Simulation summary

At the MS0 level, monoclinic GaAlBP₃ (space group Cm) shows a formation energy of -0.45 eV atom⁻¹.

According to rVV10, monoclinic C₄H₆N₂S₃ (space group P2₁/c) has a formation energy of -0.03 eV atom⁻¹.

At the PET-OMat-S (machine-learned potential) level, orthorhombic VSe (space group Pnma) shows a formation energy of -0.54 eV atom⁻¹.

At the SOGGA11 level, monoclinic Au₈Zn₂Mg (space group C2/m) shows a formation energy of -0.26 eV atom⁻¹.

According to WC, trigonal Ba₂PbS₃ (space group P3̄m1) has a formation energy of -1.75 eV atom⁻¹.

At the DFT (PBEsol) level, TaNbRu2Ir4 (space group Pmm2) shows a formation energy of -0.52 eV atom⁻¹.

According to MACE-MPA-0 (machine-learned potential), trigonal Sr₂CdZnO₂S₂ (space group P3m1) has a formation energy of -1.83 eV atom⁻¹.

According to rev-vdW-DF2, MoSn3S7Te (space group P3m1) has a formation energy of -0.42 eV atom⁻¹.